Calculations on gaseous RuI2(CO)2 (name: dicarbonyldiiodoruthenium) with G0W0@ωB97X-D3(BJ)//ωB97X-D3(BJ) (remark: not checked against measurements) yield a BE of occupied level 1 (levels counted from the highest, degeneracies grouped) of 8.8 eV, a BE of occupied level 2 (levels counted from the highest, degeneracies grouped) of 10.0 eV, a BE of occupied level 3 (levels counted from the highest, degeneracies grouped) of 10.1 eV, a BE of occupied level 4 (levels counted from the highest, degeneracies grouped) of 11.7 eV, a BE of occupied level 5 (levels counted from the highest, degeneracies grouped) of 11.8 eV and a BE of occupied level 6 (levels counted from the highest, degeneracies grouped) of 12.1 eV.
Calculations on gaseous Ti(iPr)(OMe)3 (name: isopropyltrimethoxotitanium) with G0W0@ωB97X-D3(BJ)//ωB97X-D3(BJ) (remark: not checked against measurements) yield a BE of occupied level 1 (levels counted from the highest, degeneracies grouped) of 8.4 eV, a BE of occupied level 2 (levels counted from the highest, degeneracies grouped) of 10.3 eV, a BE of occupied level 3 (levels counted from the highest, degeneracies grouped) of 10.6 eV, a BE of occupied level 4 (levels counted from the highest, degeneracies grouped) of 11.1 eV, a BE of occupied level 5 (levels counted from the highest, degeneracies grouped) of 11.8 eV and a BE of occupied level 6 (levels counted from the highest, degeneracies grouped) of 13.3 eV.